formula, space group, system, method, remark, substitution energy [eV]
AgCu₄Zn₈, #12, "indium dopant on a zinc site (In_Zn) (12-fold site), 1/16 substitution", HSE, doubtful, 0.34
Rb₂TiF₅, #123, "chlorine dopant on a fluorine site (Cl_F) (2-fold site), 1/20 substitution", LDA, doubtful: it includes the strain energy of another functional's geometry, 3.21
ZnInAlTe₄, #82, "thallium dopant on an indium site (Tl_In), 1/8 substitution", HSE, doubtful: it includes the strain energy of another functional's geometry, 0.83
AgHgSI, #19, "tellurium dopant on an iodine site (Te_I), 1/8 substitution", r2SCAN+rVV10, -, 1.89
Sr₃Au₉Ag₂, #12, "gallium dopant on a gold site (Ga_Au) (8-fold site), 1/18 substitution", PET-OMat-S (machine-learned potential), -, -0.22
IrGe₄, #152, "platinum dopant on a germanium site (Pt_Ge) (site 2 of 3), 1/24 substitution", GAM, doubtful: it includes the strain energy of another functional's geometry, 0.38
MnPd₄Cu₃, #123, "silver dopant on a copper site (Ag_Cu) (site 2 of 3), 1/12 substitution", r2SCAN+rVV10, not the ground state, 0.35
CoPtF₆, #148, "nickel dopant on a cobalt site (Ni_Co), 1/4 substitution", GGA-PBEsol, -, 0.16
La₉In₃O₂, #164, "scandium dopant on an indium site (Sc_In) (site 2 of 2), 1/6 substitution", GGA-PBEsol, -, 1.78
A15 Nb3Pt, Pm-3n, "W substituting for Nb, 1 in 24", MS-PBEl, doubtful: it includes the strain energy of another functional's geometry, 0.64
D022 TaAl3, I4/mmm, "Nb substituting for Al (site 1 of 2), 1 in 27", r²SCAN, -, 1.05
In₂Ga₃Al₃Sb₈, #1, "tellurium dopant on an antimony site (Te_Sb) (site 6 of 8), 1/16 substitution", r²SCAN, doubtful, 0.28
Ga₃AlP₃Sb, #38, "titanium dopant on an aluminum site (Ti_Al), 1/4 substitution", HSE, -, 0.70
VWRhPt, #47, "nickel dopant on a platinum site (Ni_Pt), 1/8 substitution", GGA-PBEsol, -, 0.88
Pt₂AgSe₄, #141, "antimony dopant on a platinum site (Sb_Pt), 1/8 substitution", MS-PBEl, doubtful: it includes the strain energy of another functional's geometry, 0.89
LiZrPdAl, #216, "tantalum dopant on a zirconium site (Ta_Zr), 1/8 substitution", r²SCAN, -, 1.82
L10 VRh, -, "germanium dopant on a rhodium site (Ge_Rh), 1/16 substitution", HSE, -, -0.51
K₂N₂F, #2, "phosphorus dopant on a nitrogen site (P_N), 1/14 substitution", HSE, -, -0.15
LaSe₂, #12, "arsenic dopant on a selenium site (As_Se) (next to 4 La and 1 Se), 1/16 substitution", r2SCAN+D3(BJ)-ATM, doubtful: it includes the strain energy of another functional's geometry, 1.74
Sn₂Ge₃, #12, "boron dopant on a germanium site (B_Ge) (site 2 of 3), 1/18 substitution", optPBE-vdW, doubtful: it includes the strain energy of another functional's geometry, 1.50
tetradymite-type Bi₂Se₂Te, -, "tantalum dopant on a bismuth site (Ta_Bi), 1/14 substitution", PET-OMAD-S (machine-learned potential), doubtful: it includes the strain energy of another functional's geometry, 0.14
Sc₁₀Sb₃As₃, #189, "tin dopant on an arsenic site (Sn_As), 1/6 substitution", GGA-PBEsol, -, 0.97
SrWO₄, #15, "titanium dopant on a tungsten site (Ti_W), 1/4 substitution", SOGGA11, doubtful: it includes the strain energy of another functional's geometry, 3.32
Sr₂CuZn₂Sb₃, #194, "mercury dopant on a copper site (Hg_Cu), 1/6 substitution", optPBE-vdW, -, 0.79